Calculated properties

compound, symmetry, system, method, result
BaAg2O2, I41/amd, carriers: electrons, "PBEsol, with HSE06's band energies", "acoustic phonons' share of the electrons' resistance, to the nearest 5% 0.00 %; electrons' density-of-states mass on HSE06's bands 1.32 mₑ"
SmBiO3, R-3, carriers: electrons, "PBEsol, with HSE06's band energies", "acoustic phonons' share of the electrons' resistance, to the nearest 5% 5 %; electrons' density-of-states mass on HSE06's bands 0.74 mₑ"
Ba2Sn4Te5S, P-3m1, carriers: both, "PBEsol, with HSE06's band energies", "acoustic phonons' share of the electrons' resistance, to the nearest 5% 0.00 %; electrons' density-of-states mass on HSE06's bands 0.28 mₑ; hole mobility from full matrix elements, along the best axis 430 cm²/(V s); hole mobility in the basal plane, where the crystal is tetragonal, trigonal or hexagonal 430 cm²/(V s); hole mobility along c, where the crystal is tetragonal, trigonal or hexagonal 18 cm²/(V s); weighted hole mobility, the mobility times the density-of-states mass to the power 3/2 33 cm²/(V s)"
chalcopyrite CuBS2, -, carriers: electrons, "PBEsol, with HSE06's band energies", "acoustic phonons' share of the electrons' resistance, to the nearest 5% 25 %; electrons' density-of-states mass on HSE06's bands 0.41 mₑ"
InGa3N4, Pmn21, -, "PBEsol, with HSE06's band energies", "acoustic phonons' share of the electrons' resistance, to the nearest 5% 15 %; momentum relaxation time of electrons 180 fs; electron mobility from full matrix elements, along the best axis 1900 cm²/(V s); size of the Seebeck coefficient with 10¹⁸ electrons per cm³, by that model 230 μV/K; electrons' density-of-states mass on HSE06's bands 0.17 mₑ; weighted electron mobility, the mobility times the density-of-states mass to the power 3/2 130 cm²/(V s)"
NaPrCd2S4, P-3m1, carriers: electrons, "PBEsol, with HSE06's band energies", "acoustic phonons' share of the electrons' resistance, to the nearest 5% 0.00 %; electrons' density-of-states mass on HSE06's bands 0.22 mₑ"
stannite copper zinc silicon selenide, -, carriers: electrons, "PBEsol, with HSE06's band energies", "acoustic phonons' share of the electrons' resistance, to the nearest 5% 0.00 %; electrons' density-of-states mass on HSE06's bands 0.15 mₑ"
3R-copper indium oxide, -, carriers: electrons, "PBEsol, with HSE06's band energies", "acoustic phonons' share of the electrons' resistance, to the nearest 5% 0.00 %; electrons' density-of-states mass on HSE06's bands 0.46 mₑ"
chalcopyrite CuAlS2, I-42d, carriers: electrons, "PBEsol, with HSE06's band energies", "acoustic phonons' share of the electrons' resistance, to the nearest 5% 5 %; electrons' density-of-states mass on HSE06's bands 0.50 mₑ"